formula	system	method	remark	ν̃_harm of the band's lowest-wavenumber component [cm-1]	highest harmonic frequency in the band [cm-1]
α-cristobalite SiO2(101) with a surface NH2 density of 4.9 nm⁻²	band of the antisymmetric N-H stretch of weakly hydrogen-bonded NH2 bonded to Si (7 modes per cell) at the reacting site before the step N-H* + HfCl4 → N-HfCl3* + HCl, lateral cell size 1.6 nm²	r2SCAN+rVV10	such values missed their lab check in r2SCAN+rVV10; one of several forms of this termination	3574	3609